CoNi14In (space group #38)
functional: r2SCAN
magnetic moment: 0.69 μB per atom

Ni5PdCu6 (space group #71)
functional: r2SCAN
magnetic moment: 0.00 μB per atom

CaCoAs2 (space group P4/nmm)
functional: r2SCAN
magnetic moment: 0.00 μB per atom

ZrFeCoSn (space group F-43m)
functional: r2SCAN
magnetic moment: 0.00 μB per atom

Na2AlOsO6 (space group Fm-3m)
functional: r2SCAN
magnetic moment: 0.00 μB per atom

Li2MnV(PO4)2 (space group #11)
functional: r2SCAN+U
magnetic moment: 0.00 μB per atom

Ta2MnCoIr2Zn2 (space group #115)
functional: r2SCAN
magnetic moment: 0.21 μB per atom

Y2Cr4Co3C3 (space group #15)
functional: r2SCAN
magnetic moment: 0.92 μB per atom

MnPt9Ge2 (space group #123)
functional: r2SCAN
magnetic moment: 0.00 μB per atom

Na2CuSiS4 (space group #82)
functional: r2SCAN
magnetic moment: 0.12 μB per atom

TlAl2Br8 (space group C2/m)
functional: r2SCAN+rVV10
magnetic moment: 0.06 μB per atom

CeNpPSe (space group #160)
functional: r2SCAN
magnetic moment: 0.00 μB per atom

LiCu(SO4)(OH) (space group #11)
functional: r2SCAN
magnetic moment: 0.11 μB per atom

Ru12Zn2P7 (space group #174)
functional: r2SCAN
magnetic moment: 0.05 μB per atom

Li4FeRuO6 (space group #5)
functional: r2SCAN+U
magnetic moment: 0.00 μB per atom

Sr2AgCl6 (space group #14)
functional: r2SCAN+rVV10
magnetic moment: 0.11 μB per atom

RbCeFeS3 (space group Cmcm)
functional: r2SCAN+rVV10
magnetic moment: 0.50 μB per atom

ScZrTiIn (space group #129)
functional: r2SCAN
magnetic moment: 0.00 μB per atom

VP4 (space group C2/m)
functional: r2SCAN
magnetic moment: 0.00 μB per atom

V2Ni6Ir (space group C2/m)
functional: r2SCAN
magnetic moment: 0.00 μB per atom

CoCrI6 (space group #15)
functional: r2SCAN+U+rVV10
magnetic moment: 0.62 μB per atom

C6H10CoO6 (space group #15)
functional: r2SCAN+U+rVV10
magnetic moment: 0.00 μB per atom

MgNiBr4 (space group R-3m)
functional: r2SCAN+U+rVV10
magnetic moment: 0.33 μB per atom

NbVRhPt (space group Pmmm)
functional: r2SCAN
magnetic moment: 0.00 μB per atom

UO2I (space group #63)
functional: r2SCAN+rVV10
magnetic moment: 0.00 μB per atom

CrNiRh6 (space group #123)
functional: r2SCAN
magnetic moment: 0.03 μB per atom

CaCoC2 (space group #38)
functional: r2SCAN
magnetic moment: 0.00 μB per atom

TlFeCl3 (thallium iron trichloride) (space group #12)
functional: r2SCAN+U+rVV10
magnetic moment: 0.00 μB per atom

Sr2TiRuO6 (space group #123)
functional: r2SCAN
magnetic moment: 0.20 μB per atom

Ti6CuSn2 (space group #189)
functional: r2SCAN
magnetic moment: 0.00 μB per atom

CsPuHBr6 (space group #1)
functional: r2SCAN+U
magnetic moment: 0.00 μB per atom

LaFe3Si2 (space group #194)
functional: r2SCAN
magnetic moment: 1.03 μB per atom